Calculations on hexagonal InCr3Se3 in P6_3/m with r2SCAN yield a V/N of 22.2 Å³ per atom. Calculations on orthorhombic Na3CmO4 in Fmmm with r2SCAN yield a site-projected magnetic moment of curium of 4.93 Bohr magnetons. With r2SCAN, we obtain for tetragonal TiPd14Cu in P4/mmm an Im ε_inter at ħω = 0.5 eV of 105, an Im ε_inter at ħω = 0.75 eV of 81, an Im ε_inter at ħω = 1 eV of 59, an Im ε_inter at ħω = 1.25 eV of 48, an Im ε_inter at ħω = 1.5 eV of 36 and an Im ε_inter at ħω = 2 eV of 23. Calculations on monoclinic MgInSn4 in C2/m with r2SCAN yield an elastic constant C46 of -10.6 GPa. Calculations on tetragonal La2TiPt4Ge3 in P-4m2 with r2SCAN yield a B_0 of 134 GPa. With r2SCAN, we obtain for IrGa2Ge in Cmcm an electronic density of states N(E_F) with SO coupling of 0.26 per eV per atom. Calculations on hexagonal Ca2PtIn3 in P6_3/mmc with r2SCAN yield a Drude plasma frequency of 3.80 eV, a r.m.s. Fermi speed of 6.23 ×10⁵ m/s, a figure of merit ρ_0λ of 22.5 ×10⁻¹⁶ Ω m², a smallest principal plasma frequency of 3.50 eV, a highest plasma frequency ω_p in any direction of 3.94 eV and an electrical resistivity times electron mean free path (ρ·λ) for transport along the best axis of 22.2 ×10⁻¹⁶ Ω m². Calculations on rhombohedral CeOI2 in R3m with r2SCAN+rVV10 yield a 5d-projected electron count per Ce site in the occupied bands of 1.6, a mean energy of the filled cerium 5d states measured from the valence band edge of -3.46 eV, a 4f-projected electron count per Ce site in the occupied bands of 1.0, a mean energy of the filled cerium 4f states measured from the valence band edge of -1.87 eV, a 2p-projected electron count per O site in the occupied bands of 4.6 and a mean energy of the filled oxygen 2p states measured from the valence band edge of -3.63 eV. With HSE06, we obtain for tetragonal CrGeSbO6 in P4_2nm a theoretical minimum direct band gap of 3.90 eV and a theoretical band gap with SOC of 3.76 eV. Calculations on tetragonal Sr2MnPd3As4 in P-4m2 with r2SCAN yield a ρ × λ (worst axis) of 161 ×10⁻¹⁶ Ω m². Calculations on Pb2Cu3O2(NO3)2(SeO3)2 in Cmc21 with r2SCAN+rVV10 yield a shear modulus of 16.9 GPa, a Young's modulus E of 45.4 GPa, a negative ratio of transverse to axial strain of 0.34, a theoretical density of 5.03 g/cm³, a bulk modulus of 44.7 GPa and a universal elastic anisotropy (A_U) of 0.88. With r2SCAN, we obtain for Sr3Zn3Al2 in Cmcm an absorption cross section per unit volume of a small sphere in water from 400 to 700 nm of 21 μm²/μm³ and an absorption cross section per unit volume of a small sphere in water from 700 to 1350 nm of 5.6 μm²/μm³. With r2SCAN, we obtain for hexagonal Zn2InGaO5 in P6_3/mmc a nearest-neighbour Ga–O distance of 1.91 Å, a nearest-neighbour Zn–O distance of 1.96 Å and a nearest-neighbour In–O distance of 2.19 Å. Calculations on orthorhombic Rh3Ir2Pt3 in Immm with r2SCAN yield a Fermi-level DOS projected onto Rh 4d orbitals (per eV per Rh atom) of 1.39, a Fermi-level DOS projected onto Ir 5d orbitals (per eV per Ir atom) of 1.24 and a Fermi-level DOS projected onto Pt 5d orbitals (per eV per Pt atom) of 0.90. Calculations on Sr2AgIn6 in P-3m1 with r2SCAN yield an Im ε_inter at ħω = 3 eV of 12 and an Im ε_inter at ħω = 5 eV of 3.4. With r2SCAN, we obtain for MgGaSn2 in P4/mmm (remark: metallic, and in good metals electrons carry most of the heat) a B/G of 6.18, a longitudinal elastic wave velocity (v_l) of 3.22 km/s, a sound velocity v_T (shear mode) of 1.18 km/s, an average sound speed v_avg of 1.34 km/s, a Debye temperature of 140 K and an amorphous limit of the lattice thermal conductivity of 0.38 W/m·K. Measurements on Ru2Si3 (orthorhombic, Pbcn) find an electron mass of 3.9 m_e (derived from temperature dependence of transport, Hall mobility and Seebeck). Calculations on tetragonal Ru2Si3 in P-4c2 with r2SCAN yield an effective mass of electrons in the (001) plane of 1.1 m_0 and a m_e*[001] of 3.5 m_0. Calculations on Cu3CdTi4O12 in Im-3 with HSE06 yield a theoretical electronic band gap of 3.22 eV. Calculations on tetragonal Sr2AgIn8 in P4/mmm with r2SCAN yield a Fermi-level DOS projected onto Sr 4d orbitals (per eV per Sr atom) of 0.52, a Fermi-level DOS projected onto Ag 4d orbitals (per eV per Ag atom) of 0.089, a Fermi-level DOS projected onto In 5s orbitals (per eV per In atom) of 0.10 and a Fermi-level DOS projected onto In 5p orbitals (per eV per In atom) of 0.42. Calculations on monoclinic La2RuCuZn in P2_1/m with r2SCAN yield an unscreened free-electron (Drude) plasma energy of 2.84 eV, a lowest unscreened intraband plasma energy over electric-field directions of 2.03 eV, an energy of the lowest-lying plasmon of 12.05 eV, a plasmonic figure of merit −ε′/ε″ at 633 nm of 0.12, a total solar absorptance of an opaque surface of 39 % and a visible transmittance T_vis at a film thickness of 10 nm of 20 %. With HSE06, we obtain for triclinic C12H10Br2O3 in P-1 a theoretical electronic band gap of 4.19 eV. Calculations on cubic Mn5Co24 in I-43m with r2SCAN+SOC yield a μ₀M_spin of 2.20 T. With r2SCAN+rVV10 shifted to the HSE06 gap, we obtain for orthorhombic Rb2CoVS4 in Fddd an index of refraction along a at a wavelength of 589 nm of 2.52, a refractive index along the b axis at 589 nm of 2.24 and a refractive index along the c axis at 589 nm of 2.14. Calculations on rhombohedral Mg3HfNi8 in R3m with r2SCAN yield an Im ε_inter at ħω = 0.5 eV of 113, an Im ε_inter at ħω = 0.75 eV of 54, an Im ε_inter at ħω = 1 eV of 41, an Im ε_inter at ħω = 1.25 eV of 36, an Im ε_inter at ħω = 1.5 eV of 28 and an Im ε_inter at ħω = 2 eV of 17.